Simulation summary

Calculations on F-covered Au(111) at a coverage of 1.1 F atoms/nm², starting from the clean surface (in-plane supercell area: 0.87 nm2) with r2SCAN+rVV10 yield a mean Bader charge (added F bonded to 3 Au, in an fcc hollow) of -0.66 e and a mean F-Au bond length (added F bonded to 3 Au, in an fcc hollow) of 2.340 Å. Calculations on H-covered Ag(111) at a coverage of 20.8 H atoms/nm², starting from the clean surface (in-plane supercell area: 0.86 nm2) with r2SCAN+rVV10 (remark: a rebuilt layer, which a real surface needn't reach) yield a mean Bader charge (added H bonded to 3 Ag) of -0.23 e and a mean H-Ag bond length (added H bonded to 3 Ag) of 1.867 Å. Calculations on α-quartz SiO2(10-10) with 7.6 vicinal silanols per nm², after adsorbing 4.6 HCl per nm² (in-plane supercell area: 1.31 nm2) with r2SCAN+rVV10 yield a mean Bader charge (added Cl bonded to 1 H) of -0.43 e and a mean Cl-H bond length (added Cl bonded to 1 H) of 1.326 Å. Calculations on initially bare rutile GeO2(110), after replacing 2.8 O per nm² by S (in-plane supercell area: 1.07 nm2) with r2SCAN+rVV10 (remark: sensitive to the slab's thickness) yield a mean Bader charge (added S bonded to 2 Ge) of -0.79 e and a mean S-Ge bond length (added S bonded to 2 Ge) of 2.202 Å. With r2SCAN+rVV10, we obtain for Cl-substituted OH/Si(111) (one OH atop each outermost Si, 5.2 OH per nm² replaced) (in-plane supercell area: 1.15 nm2) a mean Bader charge (added Cl bonded to 1 Si) of -0.76 e and a mean Cl-Si bond length (added Cl bonded to 1 Si) of 2.074 Å. With r2SCAN+rVV10, we obtain for hydroxylated monoclinic ZrO2(001), with 7.5 bridging OH per nm², after adsorbing 7.5 HF per nm² (1.07 nm² cell) (remark: a rebuilt layer, which a real surface needn't reach) a mean Bader charge (added F bonded to 1 Zr) of -0.77 e and a mean F-Zr bond length (added F bonded to 1 Zr) of 2.058 Å. Calculations on initially bare GaAs(110), after adsorbing 17.7 H per nm² (1.35 nm² cell) with r2SCAN+rVV10 (remark: a rebuilt layer, which a real surface needn't reach) yield a mean Bader charge (added H bonded to 1 As) of -0.21 e and a mean H-As bond length (added H bonded to 1 As) of 1.509 Å. With r2SCAN+rVV10, we obtain for initially bare GaN(10-10) after substitution of 3.0 N per nm², each by 3 F (in-plane supercell area: 0.99 nm2) a mean Bader charge (added F bonded to 1 Ga) of -0.71 e and a mean F-Ga bond length (added F bonded to 1 Ga) of 1.734 Å.